DFT results

With rev-vdW-DF2 with HSE06 band edges, we obtain for Cu on Zn's site in MgZnO2 [Pmc21] (an ordered alloy, with the pure elements as reservoirs) (remark: not checked against measurements) a formation energy (E_F = E_g/2) of 2.67 eV and an energetically most favorable charge state, Fermi level halfway between VBM and CBM of 0.00 e. With HSE06, we obtain for Mg-site P (P_Mg) in cubic Mg3CdTe4 [P-43m, No. 215] (ordered alloy, elemental reference states for all atomic chemical potentials) (remark: not checked against measurements) a formation energy (E_F = E_g/2) of 4.20 eV, an energetically most favorable charge state, Fermi level halfway between VBM and CBM of 1 e, a formation energy E_f of the defect with charge +2 for a Fermi level at the top of the valence band of 2.51 eV, a formation energy E_f of the defect with charge +1 for a Fermi level at the top of the valence band of 2.82 eV, a formation energy E_f of the defect with charge 0 for a Fermi level at the top of the valence band of 4.37 eV and a formation energy E_f of the defect with charge -1 for a Fermi level at the top of the valence band of 6.30 eV. With rev-vdW-DF2 with HSE06 band edges, we obtain for Re on Ga's site in GaAlSb2 [P-4m2] (an ordered alloy, with the pure elements as reservoirs) (remark: not checked against measurements) a formation energy (E_F = E_g/2) of 3.65 eV and an energetically most favorable charge state, Fermi level halfway between VBM and CBM of 0.00 e. Calculations on Ba-site Si (Si_Ba) in rhombohedral barium metatitanate (Δμ_i = 0 for all elements, relative to the elemental phases) with HSE06 (remark: not checked against measurements) yield a formation energy (E_F = E_g/2) of 2.28 eV, an energetically most favorable charge state, Fermi level halfway between VBM and CBM of 2 e, a formation energy E_f of the defect with charge +2 for a Fermi level at the top of the valence band of -1.88 eV, a formation energy E_f of the defect with charge 0 for a Fermi level at the top of the valence band of 4.90 eV and a formation energy E_f of the defect with charge -1 for a Fermi level at the top of the valence band of 8.38 eV. Calculations on As-site I (I_As) in cubic In3AlAs4 [P-43m, No. 215] (ordered alloy, elemental reference states for all atomic chemical potentials) with rev-vdW-DF2 with HSE06 band edges (remark: not converged with the cell's size; not checked against measurements) yield a formation energy (E_F = E_g/2) of 0.65 eV and an energetically most favorable charge state, Fermi level halfway between VBM and CBM of 2 e. Calculations on Ga-site Ir (Ir_Ga) in gallium(III) antimonide (GaSb) (Δμ_i = 0 for all elements, relative to the elemental phases) with r²SCAN+rVV10 with HSE06 band edges (remark: an unsure finite-size correction; not checked against measurements) yield a formation energy (E_F = E_g/2) of 1.80 eV and an energetically most favorable charge state, Fermi level halfway between VBM and CBM of 0.00 e. Calculations on a Si interstitial (Si_i) in antimonselite (diantimony triselenide) (Δμ_i = 0 for all elements, relative to the elemental phases) with rev-vdW-DF2 with HSE06 band edges (remark: a lower state may be missing; not checked against measurements) yield a formation energy (E_F = E_g/2) of 0.08 eV and an energetically most favorable charge state, Fermi level halfway between VBM and CBM of 2 e. With rev-vdW-DF2 with HSE06 band edges, we obtain for Te on Se's site in rhombohedral Bi2Se3 [R-3m] (on the 6c site with 3 Bi neighbours at a mean 2.85 Å, with the pure elements as reservoirs) (remark: not checked against measurements) a formation energy (E_F = E_g/2) of 0.28 eV and an energetically most favorable charge state, Fermi level halfway between VBM and CBM of 0.00 e. Calculations on Al-site Cd (Cd_Al) in monoclinic ScAl7N8 [Cm, No. 8] (ordered alloy, Wyckoff position 2a, coordinated by 4 N at an average distance of 1.91 Å, chemical potentials referenced to the elemental phases) with HSE06 (remark: not checked against measurements) yield a formation energy (E_F = E_g/2) of 4.46 eV, an energetically most favorable charge state, Fermi level halfway between VBM and CBM of -1 e, a formation energy E_f of the defect with charge 0 for a Fermi level at the top of the valence band of 6.22 eV and a formation energy E_f of the defect with charge -1 for a Fermi level at the top of the valence band of 7.14 eV. With r²SCAN with HSE06 band edges, we obtain for Zn-site Co (Co_Zn) in cubic MgZn3Se4 [P-43m, No. 215] (ordered alloy, elemental reference states for all atomic chemical potentials) (remark: not checked against measurements) a formation energy (E_F = E_g/2) of 1.15 eV and an energetically most favorable charge state, Fermi level halfway between VBM and CBM of 0.00 e. With r²SCAN+rVV10 with HSE06 band edges, we obtain for a Fe interstitial (Fe_i) in cubic In4AsP3 [P-43m, No. 215] (ordered alloy, elemental reference states for all atomic chemical potentials) (remark: a lower state may be missing; not checked against measurements) a formation energy (E_F = E_g/2) of 1.80 eV and an energetically most favorable charge state, Fermi level halfway between VBM and CBM of 1 e. Calculations on Al-site In (In_Al) in cubic GaAl3P4 [P-43m, No. 215] (ordered alloy, elemental reference states for all atomic chemical potentials) with rev-vdW-DF2 with HSE06 band edges (remark: not checked against measurements) yield a formation energy (E_F = E_g/2) of 1.09 eV and an energetically most favorable charge state, Fermi level halfway between VBM and CBM of 0.00 e. Calculations on Sb-site La (La_Sb) in monoclinic BiSbTe3 [P2/m, No. 10] (ordered alloy, elemental reference states for all atomic chemical potentials) with rev-vdW-DF2 with HSE06 band edges (remark: an unsure finite-size correction; not checked against measurements) yield a formation energy (E_F = E_g/2) of -3.13 eV and an energetically most favorable charge state, Fermi level halfway between VBM and CBM of 0.00 e. Calculations on Pb on Cd's site in zinc-blende CdTe [F-43m] (with the pure elements as reservoirs) with HSE06 (remark: not checked against measurements) yield a formation energy (E_F = E_g/2) of 1.17 eV, an energetically most favorable charge state, Fermi level halfway between VBM and CBM of 0.00 e, a formation energy E_f of the defect with charge +2 for a Fermi level at the top of the valence band of 0.60 eV, a formation energy E_f of the defect with charge +1 for a Fermi level at the top of the valence band of 0.66 eV and a formation energy E_f of the defect with charge 0 for a Fermi level at the top of the valence band of 1.17 eV. Calculations on S-site Bi (Bi_S) in triclinic Ge4SeS3 [P-1, No. 2] (ordered alloy, site 2i, nearest neighbors Ge ×3, mean distance 2.43 Å, μ set to pure-element values) with rev-vdW-DF2 with HSE06 band edges (remark: not checked against measurements) yield a formation energy (E_F = E_g/2) of 1.94 eV and an energetically most favorable charge state, Fermi level halfway between VBM and CBM of -1 e. With rev-vdW-DF2 with HSE06 band edges, we obtain for Al-site Ru (Ru_Al) in monoclinic Al7BN8 [Cm, No. 8] (ordered alloy, 4-fold N-coordinated 4b site, mean host bond length 1.90 Å, pure-element chemical potentials) (remark: not checked against measurements) a formation energy (E_F = E_g/2) of 6.15 eV and an energetically most favorable charge state, Fermi level halfway between VBM and CBM of 0.00 e. With r²SCAN+rVV10 with HSE06 band edges, we obtain for Se-site Sb (Sb_Se) in rocksalt lead monoselenide (Δμ_i = 0 for all elements, relative to the elemental phases) (remark: not checked against measurements) a formation energy (E_F = E_g/2) of 1.71 eV and an energetically most favorable charge state, Fermi level halfway between VBM and CBM of -1 e. With rev-vdW-DF2 with HSE06 band edges, we obtain for interstitial F in Zn2SnO4 [P4122] (with the pure elements as reservoirs) (remark: a lower state may be missing; the guest may have taken a host atom's site; not checked against measurements) a formation energy (E_F = E_g/2) of 0.43 eV and an energetically most favorable charge state, Fermi level halfway between VBM and CBM of 1 e. With rev-vdW-DF2 with HSE06 band edges, we obtain for Zn-site Sc (Sc_Zn) in cubic Zn4SeS3 [P-43m, No. 215] (ordered alloy, elemental reference states for all atomic chemical potentials) (remark: not checked against measurements) a formation energy (E_F = E_g/2) of -1.64 eV and an energetically most favorable charge state, Fermi level halfway between VBM and CBM of 1 e. With r²SCAN with HSE06 band edges, we obtain for In-site Sb (Sb_In) in tetragonal InAlP2 [P-4m2, No. 115] (Δμ_i = 0 for all elements, relative to the elemental phases) (remark: not checked against measurements) a formation energy (E_F = E_g/2) of 2.36 eV and an energetically most favorable charge state, Fermi level halfway between VBM and CBM of 1 e. With rev-vdW-DF2 with HSE06 band edges, we obtain for Si-site K (K_Si) in zircon-type hafnium(IV) silicate (Δμ_i = 0 for all elements, relative to the elemental phases) (remark: not converged with the cell's size; not checked against measurements) a formation energy (E_F = E_g/2) of 10.31 eV and an energetically most favorable charge state, Fermi level halfway between VBM and CBM of -3 e. With r²SCAN with HSE06 band edges, we obtain for a N interstitial (N_i) in luzonite-type Ga3AlAs4 (ordered alloy, elemental reference states for all atomic chemical potentials) (remark: a lower state may be missing; not checked against measurements) a formation energy (E_F = E_g/2) of 2.25 eV and an energetically most favorable charge state, Fermi level halfway between VBM and CBM of -1 e. With r²SCAN with HSE06 band edges, we obtain for P-site I (I_P) in cubic Ga3AlP4 [P-43m, No. 215] (ordered alloy, elemental reference states for all atomic chemical potentials) (remark: not converged with the cell's size; not checked against measurements) a formation energy (E_F = E_g/2) of 2.38 eV and an energetically most favorable charge state, Fermi level halfway between VBM and CBM of 2 e. Calculations on a N interstitial (N_i) in cubic Al4Sb3As [P-43m, No. 215] (ordered alloy, elemental reference states for all atomic chemical potentials) with HSE06 (remark: a lower state may be missing; not checked against measurements) yield a formation energy (E_F = E_g/2) of 1.56 eV, an energetically most favorable charge state, Fermi level halfway between VBM and CBM of 0.00 e, a formation energy E_f of the defect with charge +1 for a Fermi level at the top of the valence band of 1.35 eV, a formation energy E_f of the defect with charge 0 for a Fermi level at the top of the valence band of 1.56 eV, a formation energy E_f of the defect with charge -1 for a Fermi level at the top of the valence band of 2.45 eV and a formation energy E_f of the defect with charge -3 for a Fermi level at the top of the valence band of 4.53 eV. With r²SCAN with HSE06 band edges, we obtain for Al-site Au (Au_Al) in monoclinic YAl3N4 [Cm, No. 8] (chemically ordered alloy, host site 2a with 4-fold N coordination, d_avg = 1.96 Å, in the growth limit that most favors the defect, μ_Au = -0.05 eV and μ_Al = -2.23 eV vs. the elements) (remark: the host itself is unstable; the chemical potentials are unsure; not checked against measurements) a formation energy (E_F = E_g/2) of 3.33 eV. Calculations on Ge-site Ni (Ni_Ge) in rutile germanium(IV) oxide (Δμ_i = 0 for all elements, relative to the elemental phases) with HSE06 (remark: a hybrid suits this metal reservoir poorly; not checked against measurements) yield a formation energy (E_F = E_g/2) of 2.90 eV, an energetically most favorable charge state, Fermi level halfway between VBM and CBM of -1 e, a formation energy E_f of the defect with charge 0 for a Fermi level at the top of the valence band of 3.60 eV, a formation energy E_f of the defect with charge -1 for a Fermi level at the top of the valence band of 4.79 eV and a formation energy E_f of the defect with charge -2 for a Fermi level at the top of the valence band of 6.98 eV. With r²SCAN+rVV10 with HSE06 band edges, we obtain for Na on Zn's site in MgZnSe2 [P-4m2] (an ordered alloy, with the pure elements as reservoirs) (remark: not checked against measurements) a formation energy (E_F = E_g/2) of 0.18 eV and an energetically most favorable charge state, Fermi level halfway between VBM and CBM of -1 e. Calculations on Sb-site O (O_Sb) in tetragonal Al2SbAs [P-4m2, No. 115] (ordered alloy, elemental reference states for all atomic chemical potentials) with rev-vdW-DF2 with HSE06 band edges (remark: not checked against measurements) yield a formation energy (E_F = E_g/2) of -2.82 eV and an energetically most favorable charge state, Fermi level halfway between VBM and CBM of -1 e. With rev-vdW-DF2 with HSE06 band edges, we obtain for Si-site Er (Er_Si) in orthorhombic silicon carbodiimide nitride (Si2CN4) [Aea2, No. 41] (Δμ_i = 0 for all elements, relative to the elemental phases) (remark: not converged with the cell's size; the guest's 4f shell is frozen; not checked against measurements) a formation energy (E_F = E_g/2) of 0.09 eV and an energetically most favorable charge state, Fermi level halfway between VBM and CBM of -1 e. Calculations on Ag on Zr's site in PbZrO3 [Pbam] (in the growth that favours it most, with chemical potentials relative to the elements of 0 eV for Ag and -9.04 eV for Zr) with r²SCAN with HSE06 band edges (remark: not checked against measurements) yield a formation energy (E_F = E_g/2) of 0.64 eV. Calculations on Rh on Zn's site in ZnTe [F-43m] (with the pure elements as reservoirs) with r²SCAN+rVV10 with HSE06 band edges (remark: not checked against measurements) yield a formation energy (E_F = E_g/2) of 1.99 eV and an energetically most favorable charge state, Fermi level halfway between VBM and CBM of 0.00 e. Calculations on Li-site Co (Co_Li) in ferroelectric lithium metatantalate [R3c, No. 161] (Δμ_i = 0 for all elements, relative to the elemental phases) with r²SCAN with HSE06 band edges (remark: not checked against measurements) yield a formation energy (E_F = E_g/2) of 2.04 eV and an energetically most favorable charge state, Fermi level halfway between VBM and CBM of 1 e.